Simulation summary

crystal	case	method	remark	initial-state part of the Sb 3d5/2 shift (relative to Sb bonded to 3 Si in gaseous Sb(SiMe3)3) [eV]
OH-terminated α-cristobalite SiO2(101) bearing 4.9 single Si–OH groups per square nanometer	Sb atom (in C6H18ClInSbSi2; bonded to 2 Si and In) of the adsorbed product of the step O-InCl2* + Sb(SiMe3)3 → O-InCl(Sb(SiMe3)2)* + SiMe3Cl (earlier: InCl3 monomer binds at O-H and loses Cl as HCl), areal coverage of 0.61 per square nanometer	r²SCAN ΔSCF on r²SCAN+rVV10 geometries	not checked against measurements; the product may have lower forms	1.27